| Crystal | Space group | Case | Method | Remark | Result |
|---|---|---|---|---|---|
| Nb6C3N | R3 | - | HSE06 hybrid DFT | - | density of states within about 0.4 eV of the Fermi energy 0.370 states/eV per atom |
| NbPdSi(10-10) | P-62m | 14.8 Å thick | mBEEF | - | density of states within about 0.2 eV of the Fermi energy 0.628 states/eV per atom |
| CsLiTeCl6(11-20) | P312 | 6.6 Å thick | DFT (PBEsol) | - | surface energy γ 0.21 J/m^2 |
| Sr2OsH6(110) | Fm-3m | 8.0 Å thick | AM05 | doubtful: it includes the strain energy of another functional's geometry | surface energy γ 0.77 J/m^2 |
| Zr5Te6 | P-3m1 | substitutional lanthanum impurity at the zirconium site (site 1 of 4), sublattice concentration 1/15 | DFT-LDA | - | density of states within about 0.4 eV of the Fermi energy 0.672 states/eV per atom |
| RuCu2Al6(0001) | P-3m1 | 10.2 Å thick | PET-MAD-S 1.6 (machine-learned potential) | - | surface energy γ 1.29 J/m^2 |
| Co3Cu(11-20) | R-3m | 3.7 Å thick | AM05 | - | net spin moment 1.35 μ_B/atom |
| Mg4Pd2GaAl(11-20) | P-6m2 | 4.4 Å thick | r2SCAN meta-GGA | - | calculated bandgap energy 0.00 eV |